{"compound": "In5GaSbPAs4", "space_group": "Pm", "method": "PBE+D3", "remark": "doubtful: it includes the strain energy of another functional's geometry", "excess enthalpy over a mechanical mixture of Pm In5GaP2As4 and Pm In5GaSb2As4 [meV atom⁻¹]": 17.91}